Simulation summary

[r²SCAN] rhombohedral sodium niobate (NaNbO3) (R3m): cell parameter a = 5.582 Å, unit cell dimension c = 6.914 Å, mass per unit volume = 4.377 g cm⁻³; vs experiment: NaNbO3 (orthorhombic, Pbcm): density 4.55 g/cm³
[LAK] YScN2 (P4/mmm): calculated E_g = 0.67 eV
[optB88-vdW+U] tetragonal LaMnPO (P4/nmm), at 4 GPa: magnetic moment = 0.00 μB/atom
[EAM (force field)] monoclinic Ti2PtAl5 (P2): mean atomic volume = 16.3 Å^3/atom
[r²SCAN] cubic V4P (Pm-3m) (remark: doubtful: it includes the strain energy of another functional's geometry): formation energy per atom = 0.37 eV per atom
[PBE] InGaSe3, sheet, +1% uniaxial strain in its plane, at right angles to a shortest lattice vector: energy relative to the unstrained structure = 0.517 meV per atom, uniaxial stress (tension positive) = 0.653 N/m
[PBE+D3(BJ)] monoclinic AsPTe3 (C2/m): incompressibility = 36 GPa
[PBE] orthorhombic FeCoPtNi (Pmmm), at 3 GPa: average DOS within approximately ±0.2 eV of the Fermi level = 0.669 states/eV per atom, degree of spin polarisation around E_F = -51.21 %, highest spin magnetic moment among all atomic sites = 2.872 μB
[PBE] ZnMnSeS (P3m1), +1.6% biaxial strain in the (0001) plane, other dimensions held: average nearest-neighbor distance ⟨d_NN⟩ = 2.459 Å, shortest Zn–neighbor distance in the first coordination shell = 2.378 Å, longest Zn bond length in the first coordination shell = 2.504 Å
[PET-OMAD-S (machine-learned potential)] orthorhombic ordered TaSi0.75Ge0.25 (Pmmm): formation energy per atom = -0.25 eV per atom
[PBEsol] tetragonal barium titanate (P4mm) (remark: doubtful): hole effective mass m_h* harmonically averaged over directions = 1.156 m0
[PBE] rhombohedral V6Mo6Fe (R-3m): cell parameter a = 4.923 Å, unit cell dimension c = 26.77 Å
[PBE+D3(BJ)] cubic cadmium oxide (CdO) (Fm-3m) (remark: doubtful): average DOS within approximately ±0.4 eV of the Fermi level = 0.043 states/eV per atom
[MEAM (force field)] tetragonal FePt3 (P4/mmm), +1.6% uniaxial strain along [001], other dimensions held: energy relative to the unstrained structure = 3.583 meV per atom, uniaxial stress (+ tensile, − compressive) = 4.976 GPa
[PBE+D3(BJ)] hexagonal Cs2Zn3N2Se (P6/mmm): conduction-band effective mass = 0.22 m0
[PBEsol+U] orthorhombic VRuO4 (Cmmm): average DOS within approximately ±0.2 eV of the Fermi level = 0.589 states/eV per atom